Computed values

amorphous InGaZnO4, O atom (bonded to 2 In and 2 Zn; 3.15 Å from the defect) at an O vacancy holding two H (charge +2; as one H on metal and a hydroxyl; the missing O was bonded to 1 In, 1 Ga and 1 Zn; nearest metals Zn at 1.9 Å, Ga at 2.0 Å, In at 2.5 Å, Ga at 2.7 Å and Ga at 3.1 Å) / LAK on r²SCAN geometries (remark: such values missed their lab check; a learned potential made the glass) / oxygen-17 quadrupolar coupling C_Q 1.64 MHz